First-principles data

Calculations on tetragonal Ti3TaNi12 (P4/mmm) with DFT (r2SCAN) yield an average Ti Bader charge of 1.47 e, an average Ta Bader charge of 1.35 e and an average Ni Bader charge of -0.48 e. Calculations on tetragonal Tl4HgBr6 (P4/mnc) with r2SCAN+rVV10 yield an average Tl Bader charge of 0.68 e, an average Hg Bader charge of 0.70 e and an average Br Bader charge of -0.57 e. Calculations on tetragonal SrV2F12 (P-4m2) with r2SCAN+rVV10 yield an average Sr Bader charge of 1.77 e, an average V Bader charge of 2.61 e and an average F Bader charge of -0.58 e. Calculations on orthorhombic HfPd3Au2 (Cmmm) with DFT (r2SCAN) yield an average Hf Bader charge of 1.91 e, an average Pd Bader charge of -0.33 e and an average Au Bader charge of -0.46 e. Calculations on orthorhombic In2SnMoO8 (Cmmm) with DFT (r2SCAN) yield an average In Bader charge of 2.04 e, an average Sn Bader charge of 2.59 e, an average Mo Bader charge of 2.93 e and an average O Bader charge of -1.20 e. Calculations on monoclinic Au7Al5 (C2/m) with DFT (r2SCAN) yield an average Au Bader charge of -1.34 e and an average Al Bader charge of 1.88 e. Calculations on orthorhombic KUNbO6 (Pnma) with DFT (r2SCAN) yield an average K Bader charge of 0.89 e, an average U Bader charge of 3.05 e, an average Nb Bader charge of 2.89 e and an average O Bader charge of -1.14 e. Calculations on Pr3Rh4Sn13 (Pm-3n) with DFT (r2SCAN) yield an average Pr Bader charge of 1.49 e, an average Rh Bader charge of -1.03 e and an average Sn Bader charge of -0.03 e.